{"compound": "orthorhombic KNaTe", "space_group": "Pnma", "system": "(001) surface plane, 14.1 Å film", "method": "PBE0@PBE", "calculated energy band gap [eV]": 3.2}
{"compound": "BiSbTe3", "space_group": "P2/m", "system": "sheet, 1 layer", "method": "PBE+D3", "ΔHf [eV/atom]": -0.1}